GdLuAu$_{2}$ (Fm-3m) by DFT-r2SCAN -> shear modulus 31 GPa, Young's modulus 84 GPa
K$_{3}$Nb$_{3}$O$_{6}$(BO$_{3}$)$_{2}$ (P31m) by DFT-r2SCAN -> shear modulus 49 GPa, Young's modulus 130 GPa
KTlAg$_{2}$Se$_{2}$ (P2$_{1}$/m) by r²SCAN+rVV10 -> shear modulus 16 GPa, Young's modulus 43 GPa
VReB (Cmcm) by DFT-r2SCAN -> shear modulus 200 GPa, Young's modulus 498 GPa